| Crystal | System | Functional | Remark | Result |
|---|---|---|---|---|
| O3 on W(110) precovered with 0.5 ML O in threefold hollow sites, (2×1) cell | coverage 0.88 per nm², reacted: split into 3 × O (on W), 2 O-O bonds opened | r²SCAN+rVV10 | - | net Bader charge on the adsorbate's original atoms -3.28 e; Δφ upon adsorption 0.50 eV |
| HCl on clean MgO(100) | coverage 0.71 per nm², reacted: split into Cl (on Mg) and H (on O), 1 Cl-H bond opened | r²SCAN+rVV10 | - | net Bader charge on the adsorbate's original atoms -0.25 e; VL shift upon adsorption 0.89 eV |
| HCl on an otherwise clean Ru(10-10) surface | coverage 1.09 per nm², reacted: split into Cl (on Ru) and H (on Ru), 1 Cl-H bond opened | r²SCAN+rVV10 | - | net Bader charge on the adsorbate's original atoms -0.76 e; Δφ upon adsorption 0.26 eV |
| Cl2 on a distorted clean cubic TaN(100) surface | coverage 0.65 per nm², reacted: split into 2 × Cl (on Ta), 1 Cl-Cl bond opened | r²SCAN+rVV10 | the thin slab distorts; the surface is metastable, as it has a lower form | net Bader charge on the adsorbate's original atoms -1.33 e; Δφ upon adsorption 0.71 eV |
| Cl2 on an otherwise clean Ti(0001) surface | coverage 0.84 per nm², reacted: split into 2 × Cl (on Ti), 1 Cl-Cl bond opened | r²SCAN+rVV10 | the slab's magnetism is unchecked; the slab's magnetism is probably much exaggerated; some Bader basins are ill defined | net Bader charge on the adsorbate's original atoms -1.56 e |
| HF on clean AlN(10-10) | coverage 1.08 per nm², reacted: split into F (on Al) and H (on N), 1 F-H bond opened | r²SCAN+rVV10 | - | net Bader charge on the adsorbate's original atoms -0.53 e; VL shift upon adsorption 0.46 eV |
| Al(CH3)2Cl/Ni(111) (clean surface) | coverage 1.20 per nm², reacted: split into AlCH3Cl (on Ni) and CH3 (on Ni), 1 Al-C bond opened | r²SCAN+rVV10 | - | net Bader charge on the adsorbate's original atoms 0.34 e; Δφ upon adsorption -0.34 eV; adsorbate magnetic moment, Hirshfeld spin analysis, magnitude 0.04 μ_B |
| Cl2 on an otherwise clean Ir(111) surface | coverage 0.98 per nm², reacted: split into 2 × Cl (on Ir), 1 Cl-Cl bond opened | r²SCAN+rVV10 | - | net Bader charge on the adsorbate's original atoms -0.73 e; Δφ upon adsorption -0.37 eV |